Simulation summary

* O/Ru(0001) at θ = 1/4 ML, hcp hollow sites, (2×2), band of the C-C stretch of CH bonded to two C and Ru (mixed with the bend of CH bonded to two C and Ru; the highest in wavenumber of 4 such; 2 modes per cell) at the reacting site after the step RuCp2 → Ru(C5H5)* + C5H5*, 1.0 nm² cell: r2SCAN+rVV10 (remark: such values missed their lab check in r2SCAN+rVV10; the product may have lower forms) harmonic wavenumber of the band's lowest mode 1362 cm-1, harmonic wavenumber of the band's highest mode 1379 cm-1
* OH-terminated α-cristobalite SiO2(101) with 4.9 single Si-OH groups per nm², band of the bend of CH bonded to two C and Ru (the 3rd highest in wavenumber of 3 such; 5 modes per cell) at the reacting site before the step O-Ru(EtCp)* + N2H4 → O-Ru(NHNH2)* + EtCpH (earlier: Ru(EtCp)(dmpd) binds at O-H and loses dmpd as Hdmpd; dmpd = 2,4-dimethylpentadienyl), 1.6 nm² cell: r2SCAN+rVV10 (remark: such values missed their lab check in r2SCAN+rVV10) harmonic wavenumber of the band's lowest mode 839 cm-1, harmonic wavenumber of the band's highest mode 913 cm-1
* Si(100)-(2×1), with one H on each dimer atom, band of the bend of SiH bonded to three Si (6 modes per cell) at the reacting site before the step Si-H* + CoCp2 → Si-C5H5* + CoH(C5H5), 1.2 nm² cell: r2SCAN+rVV10 harmonic wavenumber of the band's lowest mode 610 cm-1, harmonic wavenumber of the band's highest mode 625 cm-1